DFT results

Ir11Sc4B5 in P4/m; DFT-PBE; largest atomic moment: 0.22 μB; magnetisation: 0.00 T; size of the spin polarisation at Fermi level: 0.0 %; lead of parallel spins over the best other order: 0.0 meV per magnetic atom
Y3CaN3 in Pm-3m; DFT-r2SCAN; volume: 16.9 Å³ per atom
Ba2PbMnO6 in Fm-3m; DFT-PBE; shear modulus: 74 GPa; Young's modulus: 185 GPa
CrF2 in C2/m; DFT-PBE; magnetic moment: 0.00 μB per atom